Crystal; Symmetry; System; Method; Surface energy [J/m2]
IrB2 (iridium diboride); I4/mmm, tetragonal; (101)-oriented surface; r2SCAN+rVV10; 1.38
Ir2ZrGa(110) surface; Fm-3m, cubic; -; r2SCAN meta-GGA; 1.42
AuCu3-type ThSn3(111) surface; -; -; DFT (PBE); 0.57
CaAc3(100) surface; Pm-3m, cubic; -; DFT (PBE); 0.64
full-Heusler Co2ZrSn(110) surface; -; -; DFT (PBE); 1.61
NdPaN2Se; Pnnm; (010) surface; r2SCAN meta-GGA; 0.94
NaBaSrPt; P3m1; (0001) surface; r2SCAN+rVV10; 0.24
CsCl-type rhodium aluminide(110) surface; -; -; r2SCAN meta-GGA; 1.98
Ba3In2N2(112) surface; Cmcm, orthorhombic; -; r2SCAN+rVV10; 0.55
CaAcTeI3(102) surface; P21/m, monoclinic; -; r2SCAN+rVV10; 0.20
CuHg4Te5; Imm2; (010) surface; DFT (PBE); 0.14
MgAgAs(331) surface; F-43m, cubic; -; DFT (PBE); 0.52
RaNi12B6(10-11) surface; R-3m, rhombohedral; ISPIN = 1; r2SCAN meta-GGA; 1.84
A15 Mo3Ge; Pm-3n; (211) surface; r2SCAN meta-GGA; 2.55
PdCu7(110) surface; Im-3m, cubic; -; DFT (PBE); 1.30
CsNi3Sn5(0001) surface; P6/mmm, hexagonal; different surface termination, without spin polarization; DFT (PBE); 0.29